Computed values

According to rVV10, a two-dimensional (2D) nanosheet of monoclinic VSnPtS6 (space group Cm) (layer number N = 1) (remark: doubtful) has an ionization potential (IP) of 5.98 eV.
According to PBEsol, the hexagonal ZrOsAs(10-10) surface (space group P-62m) (slab thickness = 17.0 Å) has a DOS within ~0.2 eV of E_F of 0.583 states/eV per atom.
At the MEAM (force field) level, Ti5Ni7 (space group P-3m1) shows a C44 of 37.39 GPa, a ν_VRH of 0.344, a polycrystalline longitudinal elastic wave velocity v_l of 5.733 km/s, a shear sound speed (polycrystalline) of 2.798 km/s and a θ_D from the mean sound velocity of 398.1 K.
According to HSE06, the hexagonal UCuGa(10-10) surface (space group P63/mmc) (slab thickness = 4.0 Å) (remark: doubtful: it includes the strain energy of another functional's geometry) has a surface formation energy of 1.47 J/m².
According to HSE03, the neutral V_Bi defect in cubic Ba3Bi4O12 (space group Im-3) (supercell size: 38 atoms) (remark: doubtful: the run may have ended in a false, metastable or unconverged electronic or spin state) has a DOS within ~0.4 eV of E_F of 0.642 states/eV per atom.
According to HSE06, the (110) surface of HfTi4C2N3 (space group I4mm) (6.5 Å film) has an electron work function of 2.91 eV.
At the SCAN+rVV10 level, a (10-10) slab of BaO (ca. 8 Å thick, outermost barium exchanged for strontium) shows an ionization potential (IP) of 3.38 eV.
According to PBEsol+SOC, the (100) surface of U2Ir2In (space group P4/mbm) (3.8 Å film) has a surface formation energy of 1.91 J/m².
At the GAM level, the Si_In defect (site 1 of 3) in tetragonal In5Sn3 (space group P4/mmm) (site fraction 1/20) (remark: doubtful: it includes the strain energy of another functional's geometry) shows a substitutional energy of 1.40 eV.
At the r2SCAN level, the tetragonal MgMnSi(100) surface (space group P4/nmm) (slab thickness = 7.6 Å) shows a DOS within ~0.2 eV of E_F of 0.490 states/eV per atom, a spin polarisation near the Fermi level of -6.26 % and a maximum atom-resolved spin moment of 3.702 Bohr magnetons.
At the r²SCAN+D3(BJ) level, trigonal Hf4TaSe10 (space group P-3m1) shows a lattice parameter a of 3.700 Å and a lattice parameter c of 31.06 Å.
According to PET-OMAD-S (machine-learned potential), rhombohedral BaSr3Pd2Au (space group R3m) has a polycrystalline shear modulus in the Voigt-Reuss-Hill approximation of 14.90 GPa, a Hill-averaged Young's modulus of 38.50 GPa, a maximum zone-centre vibrational frequency of the computational cell of 127.4 cm⁻¹, an enthalpy of mixing ΔH_mix from the R-3m end members Sr4Pd2Au and Ba4Pd2Au of -1.264 meV/atom, a ν_VRH of 0.292 and a polycrystalline longitudinal elastic wave velocity v_l of 2.808 km/s.